[LDA] Cs2Pb2I2Cl3Br (Amm2) (remark: doubtful: it includes the strain energy of another functional's geometry): excess enthalpy over a mechanical mixture of Amm2 Cs2Pb2Cl5Br and Amm2 Cs2Pb2I5Br = 2.816 meV/atom
[HSE06] Cs2Pb2I4ClBr (Amm2) (remark: doubtful: it includes the strain energy of another functional's geometry): excess enthalpy over a mechanical mixture of Amm2 Cs2Pb2Cl5Br and Amm2 Cs2Pb2I5Br = 7.115 meV/atom
[PET-OMat-S (machine-learned potential)] ordered CsPbI1.5ClBr0.5 (Amm2) (remark: doubtful: the cell and its end members may not have kept one structure): excess enthalpy over a mechanical mixture of Amm2 Cs2Pb2Cl5Br and Amm2 Cs2Pb2I5Br = 8.616 meV/atom